Within TASK, an O vacancy with added SH near the interface of amorphous SiO2 on amorphous InGaZnO4 (0.8 Å into the amorphous InGaZnO4 from interface 1) (remark: one site in one model; shallow levels aren't counted; the passivant doesn't stay bonded at the defect; includes a wider rearrangement of the stack; a more oxidized form may be more stable) is found to have a stable charge with the Fermi level at the VBM of amorphous InGaZnO4 of 6 e and a stable charge with the Fermi level at the CBM of amorphous InGaZnO4 of 1 e.
substitutional indium (In_Hf) near the interface in an amorphous HfO2-on-InGaZnO4 stack, both layers amorphous (5.7 Å into the amorphous HfO2 from interface 1, at a site bonded to 7 O) was studied in HISS (remark: one site in one model; shallow levels aren't counted), where its stable charge with the Fermi level at the VBM of amorphous InGaZnO4 equals 1 e and its stable charge with the Fermi level at the CBM of amorphous InGaZnO4 equals -1 e.